Simulation summary

derived from HSE06, and from the study of doping limits (r2SCAN, against HSE06's band edges) run on rhombohedral MgB9N in R-3m, rhombohedral finished: energy difference between the n-type and p-type doping limits = 2.89 eV
r2SCAN+rVV10 run on Tl4TeCl2 in I-42d finished: cell volume per atom = 31.6 A^3/atom
DFT-HSE06 run on rhombohedral CrTi3V8O28 in R-3, rhombohedral finished: calculated energy band gap = 2.22 eV
r2SCAN+U run on ilmenite-type MnSnO3 finished: incompressibility = 159 GPa [experiment: MnSnO3 (perovskite, Pnma): bulk modulus = 196 GPa (high-pressure phase, extrapolated to zero pressure, diamond-anvil powder XRD)]
r2SCAN+rVV10 run on hexagonal EuZn5(21-31) in P6/mmm, hexagonal finished: E_vac − E_F = 3.83 eV
r2SCAN+rVV10 run on triclinic I3Br in P-1, triclinic finished: E_form = -0.02 eV/atom
DFT-HSE06 run on monoclinic Zn2Sn2As3N in C2, monoclinic finished: calculated smallest direct band-gap energy E_g,dir = 0.28 eV
DFT-r2SCAN run on Gd2W2O9 in P21/c (remark: the magnetic order is undecided) finished: site magnetic moment (max.) = 6.87 μB, μ_0M = 0.00 T, ferromagnetic stabilization energy relative to the lowest competing magnetic order = -1 meV per magnetic atom
r2SCAN+rVV10 run on CsHf2(AsO4)3 in R-3c finished: total magnetic moment per atom = 0.00 μB per atom
DFT-r2SCAN run on Ba2GdCu3O7 in Pmmm finished: incompressibility = 127 GPa [experiment: bulk modulus = 155 GPa (powder, oxygen-deficient O7-δ, high-pressure X-ray diffraction)]
r2SCAN+rVV10 run on cubic ordered Hg0.75Zn0.25S in P-43m, cubic finished: E_form = -0.39 eV/atom
DFT-r2SCAN run on monoclinic Sc16Co24Ir7As in C2/m, monoclinic finished: cell volume per atom = 14.4 A^3/atom